AgCuHgSnS4 [I-4], hole transport; r²SCAN + spin-orbit coupling (remark: The undoped crystal's own electrons and holes change the coefficient by 10 μV/K or more up to 10¹⁹ per cm³ at 300 K, up to 10²⁰ at 600 K and up to 10²⁰ at 900 K, and the second set's often at heavier doping and lower temperature too. Those values, of which some even have their sign reversed, hang on the gap, and on giving electrons and holes the same relaxation time. r2SCAN usually makes a gap too narrow. HSE06 gives these bands a gap of 0.72 eV); S (900 K, doping 1e+18 cm⁻³): -51 uV/K; S (900 K, doping 1e+19 cm⁻³): -25 uV/K; S (900 K, doping 1e+20 cm⁻³): 190 uV/K; S (900 K, doping 1e+21 cm⁻³): 166 uV/K
Ba-Ca-Sn compound BaCaSn [Pnma], negative charge carriers (e⁻); HSE06 + spin-orbit coupling; S (300 K, doping 1e+18 cm⁻³): -370 uV/K; S (300 K, doping 1e+19 cm⁻³): -181 uV/K; S (300 K, doping 1e+20 cm⁻³): -55 uV/K; S (300 K, doping 1e+21 cm⁻³): -44 uV/K
KCuSe (potassium copper selenide) [P63/mmc]; DFT (r2SCAN); E_form: -0.81 eV atom⁻¹
Sr6BiAl(BO3)6 [R-3]; DFT (r2SCAN); calculated minimum direct band gap: 4.80 eV; calculated Eg (with SOC): 3.72 eV
Tb2SnS5 (terbium tin sulfide) [Pbam]; hybrid DFT (HSE06); intrinsic carrier concentration at 600 K: 6.2e+15 per cm³; intrinsic carrier concentration at 900 K: 2.7e+17 per cm³
CaLaAlO4 (calcium lanthanum aluminum oxide) [I4mm]; DFT (r2SCAN); frequency of the most intense IR-active phonon: 178 cm^-1; absolute infrared intensity of the most intense band: 1679 km/mol; ΣI_IR: 5997 km/mol; highest infrared-active longitudinal optical mode frequency: 778 cm^-1
ZnAu2O4 (zinc gold oxide) [I41/amd], at T = 300 K; DFT (r2SCAN); phonon thermal conductivity (κph): 9.4 W m⁻¹ K⁻¹; isotopically pure κph: 9.4 W m⁻¹ K⁻¹; lattice thermal conductivity at a crystallite size of 100 nm: 6.7 W m⁻¹ K⁻¹; thermal diffusivity α (lattice only): 4.1 mm²/s; volumetric specific heat at constant volume: 2.27 MJ/(m³ K); specific-heat-weighted anharmonic phonon linewidth in percent of frequency: 1.8
Hg3AsSe4Br [P63mc]; r²SCAN+rVV10; √⟨u_c²⟩ of Br at 298 K: 0.138 angstrom; rms displacement of Br perpendicular to c at 298 K: 0.162 angstrom
ordered Mg0.4Cd0.6Se [I-4m2], hole transport; r²SCAN + spin-orbit coupling; S (600 K, doping 1e+18 cm⁻³): 638 uV/K; S (600 K, doping 1e+19 cm⁻³): 440 uV/K; S (600 K, doping 1e+20 cm⁻³): 251 uV/K; S (600 K, doping 1e+21 cm⁻³): 102 uV/K
CaSn3Se4 (calcium tin selenide) [Cmmm]; r²SCAN+rVV10 (remark: has imaginary modes; may be too low, without LO-TO splitting); phonon cut-off frequency ν_max: 214 cm^-1
Tm-Ir-Sn compound TmIrSn [P-62m]; DFT (r2SCAN); superconducting gap Δ neglecting 4f magnetic moments: 0.23 meV; relative spread of the superconducting gap, neglecting 4f magnetic moments: 170 %; London penetration depth λL without 4f magnetic moments: 68 nm; superconducting coherence length without 4f magnetic moments: 230 nm; phonon-enhanced Sommerfeld coefficient: 6.9 mJ/(K² mol of formula units); electronic density of states N(EF) for both spin directions: 0.61 per eV per atom
Zn3ScGaO6 (zinc scandium gallium oxide) [R3m]; DFT (r2SCAN); √⟨u_c²⟩ of O at 298 K: 0.079 angstrom; rms displacement of O perpendicular to c at 298 K: 0.076 angstrom
Er-Y-Al compound Er4YAl15 [R-3m]; DFT (r2SCAN) (remark: without LO-TO splitting); highest optical phonon frequency at Γ: 311 cm^-1
KGaPH [P3m1]; DFT (r2SCAN); root-mean-square displacement of K along one axis at 0 K: 0.066 angstrom; root-mean-square displacement of Ga along one axis at 0 K: 0.045 angstrom; root-mean-square displacement of P along one axis at 0 K: 0.053 angstrom; root-mean-square displacement of H along one axis at 0 K: 0.141 angstrom
Ga2Se2S [Imm2], at T = 600 K; r²SCAN+rVV10; 3rd-order/2nd-order force ratio in percent for thermal displacements with classical statistics: 25; percent of heat-carrying phonon scattering due to four-phonon processes: 21; percentage contribution of tunneling to thermal conductivity: 2
Ba4SnP4 (barium tin phosphide) [P42/nmc]; r²SCAN+rVV10; mass-specific isochoric heat capacity at 298 K: 0.270 J/(g K)